Calculated properties

Formula; Case; Theory; Remark; C_Q (e²qQ/h) of ¹⁷O [MHz]
low-density amorphous structure of InGaZnO₄ at 5.53 grams per cubic centimetre; O atom (bonded to 2 In and 2 Zn at 1.95 to 2.21 Å), pristine structure from quench run 6; LAK on r2SCAN geometries; "such values missed their lab check; a learned potential made the glass"; 1.68